Calculated properties

With r²SCAN+rVV10, we obtain for a single Ir adatom on hydroxylated monoclinic HfO2(-111), with 2.3 terminal OH and 2.3 bridging OH per nm² (incl. any reaction with the surface) (remark: this method missed its lab check; it reacts with the surface, and a lower structure may well be missing) a −E<sub>ads</sub>, relative to the free atom (positive for stable adsorption) of 4.19 eV.